## InCo4NiSe8 (F-43m)
DFT-PBEsol results
bulk modulus: 103 GPa

## Sc5As4Te (Immm)
DFT-r2SCAN results
lattice constant a: 3.922 Å
lattice constant b: 5.578 Å
lattice constant c: 19.70 Å
density: 5.025 g/cm³
mean distance to the nearest neighbour: 2.722 Å